DFT results

BLYP predicts that cubic perovskite BaIrO3 has a magnetization M of 0.00 Bohr magnetons per atom. In experiments on BaIrO3 (9R, C2/m), the saturation moment per atom is 0.006 μB (single crystal, weak ferromagnetism, approximate, below Tc).

r²SCANh predicts that BaV6O11 [P6_3/mmc] has a magnetization M of 0.56 Bohr magnetons per atom.

B3LYP predicts that BaMn2Sb2 [I4/mmm] (remark: in its own antiferromagnetic order) has a magnetization M of 0.00 Bohr magnetons per atom.

HSEsol predicts that K3GdF6 [P2_1/c] has a magnetization M of 0.70 Bohr magnetons per atom.

AM05 predicts that C14 NbMn2 has a magnetization M of 0.00 Bohr magnetons per atom.

PBE predicts that fcc Ir [Fm-3m] has a magnetization M of 0.00 Bohr magnetons per atom.

r2SCAN gives berthierite (FeSb2S4) (remark: in its own antiferromagnetic order) a magnetization M of 0.00 Bohr magnetons per atom.

B3LYP gives Sc5Ga3 [P6_3/mcm] a magnetization M of 0.00 Bohr magnetons per atom.

r²SCAN+D4 gives L12 ScPt3 [Pm-3m] a magnetization M of 0.00 Bohr magnetons per atom.

vdW-DF3-opt2 gives MoBr3 [Pmmn] (remark: in its own antiferromagnetic order) a magnetization M of 0.00 Bohr magnetons per atom.

BLYP gives skutterudite CeFe4P12 a magnetization M of 0.00 Bohr magnetons per atom.

AM05 gives layered perovskite Sr2RuO4 a magnetization M of 0.04 Bohr magnetons per atom.

PBE+U predicts that cubic Cs2KMnF6 has a magnetization M of 0.40 Bohr magnetons per atom.

rev-vdW-DF2 predicts that Ni3V2O8 [Cmce] (remark: in its own antiferromagnetic order) has a magnetization M of 0.00 Bohr magnetons per atom.

r²SCAN+U predicts that CuHg(SeO3)2 [P2_1/c] (remark: in its own antiferromagnetic order) has a magnetization M of 0.00 Bohr magnetons per atom.

r²SCANh gives pyrite-type RuO2 (remark: in its own antiferromagnetic order) a magnetization M of 0.00 Bohr magnetons per atom.